Calculated properties

TlHgFCl2 (P21/m); rVV10; volume: 25.3 Å³ per atom
TiNbAl4 (Amm2); SevenNet-l3i5 (machine-learned potential); volume: 16.1 Å³ per atom